Computed values

r2SCAN+rVV10 gives triclinic C10H10N2NaO4ReS2 [P-1] a hole effective mass at 13° from the normal to the ab plane of 6.0 m₀ and a hole effective mass at 13° from [110] of 19 m₀.